Calculated properties

| compound | symmetry | case | method | result |
|---|---|---|---|---|
| Cu2Te2Se | #2 | - | DFT-r2SCAN | Drude plasma frequency calculated with r2SCAN 2.01 eV; electrical resistivity of a square nanowire 8 nm wide at 300 K (r2SCAN) 148.5 μΩ-cm; phonon contribution to the resistivity at 77 K (Ziman formula, r2SCAN meta-GGA) 30.30 μΩ-cm; electron transport lifetime τ_tr at 300 K (Drude model, r2SCAN) 8.8 fs; phonon-limited (1/ρ)(dρ/dT) at T = 300 K from r2SCAN 0.341 % per K; r2SCAN electrical resistivity anisotropy ratio (max/min) 5.74 |
| lammerite (Cu3As2O8) | #14 | - | r2SCAN+U | shear modulus 51 GPa; Young's modulus 133 GPa |
| AuLuS2 | #194 | - | DFT-r2SCAN | shear modulus 15 GPa; Young's modulus 41 GPa |
| EuGe2-type CaSi2 | - | - | linear response in r2SCAN | total EPC strength 0.20 |
| Bi2FeZr6 | #189 | - | DFT-PBEsol | formation energy per atom -0.38 eV per atom |
| CuMgLa | #189 | - | DFT-r2SCAN | minimum over directions of the r2SCAN phonon-limited resistivity ρ at 300 K 65.54 μΩ-cm; r2SCAN electrical resistivity anisotropy ratio (max/min) 1.59; phonon contribution to the resistivity at 77 K (Ziman formula, r2SCAN meta-GGA) 18.59 μΩ-cm; phonon-limited (1/ρ)(dρ/dT) at T = 300 K from r2SCAN 0.344 % per K; electron transport lifetime τ_tr at 300 K (Drude model, r2SCAN) 5.3 fs; Drude plasma frequency calculated with r2SCAN 3.25 eV |
| AlTa3 (221) surface | #223 | - | DFT-r2SCAN | workfunction 3.98 eV |
| Mo2ScBi3O12 | #15 | - | DFT-HSE06 | electron Fermi-surface complexity factor calculated with the HSE06 hybrid functional 1.5; HSE06 conduction-band effective mass in the light-mass direction 2.39 m₀; HSE06 electron effective mass along the heaviest direction 25.34 m₀; minimum vertical separation between the two lowest conduction bands near the CBM (HSE06) 0.00 eV; assured electron complexity factor (HSE06) 1.5; assured DOS mass m_d* for electrons from HSE06 6.26 m₀ |
| Sc2O2S | P-3m1 | - | DFT-r2SCAN | net spin moment 0.00 Bohr magnetons per atom |
| ZnAgCa3 | #11 | - | revTPSS | net spin moment 0.00 Bohr magnetons per atom |
| ordered Mg0.2Hg0.8S | #119 | - | DFT-HSE06 | formation energy per atom -0.51 eV per atom |
| Sc3SiC | #221 | - | Meep, on r2SCAN | ER of the wire-grid polarizer (WGP) at 365 nm 40.5 dB; wire-grid polarizer transmittance at 365 nm 63 % |
| Cu2HgGeTe2Se2 | C2 | (001) surface | DFT-r2SCAN | surface energy σ 0.35 J m-2 |
| V10Ge3Si3 | Fmm2 | - | DFT-r2SCAN | shear modulus 123 GPa; Young's modulus 291 GPa |
| In2Ba3O6 | #139 | - | DFT-r2SCAN | high-frequency dielectric constant 4.24; wavenumber of the lowest optical phonon at the Γ point 60 cm^-1; highest Γ-point phonon frequency including LO–TO splitting 618 cm^-1; frequency of the softest polar mode 76 cm^-1; birefringence Δn at zero frequency 0.9 |
| Al4CdP4Se | #160 | - | DFT-HSE06 | mean atomic volume 21.8 Å³/atom |